Calculated properties

With r²SCAN on HSE06 geometries, we obtain for C on N's site in BN (space group F-43m) (charge 0, spin 1/2, about C3v symmetry, nucleus: B with 4 N at 1.56 to 1.57 Å, 2.91 Å from the atom with the most spin, mean of 3 alike) a ¹¹B quadrupolar coupling constant C<sub>Q</sub> of 0.10 MHz and a N↑ − N↓ in the atom's Voronoi cell of -0.003 electrons.